We ran PBEsol on monoclinic In₃GaAlP₅ (Cm, #8) and found that its bulk modulus B_0 is 74 GPa.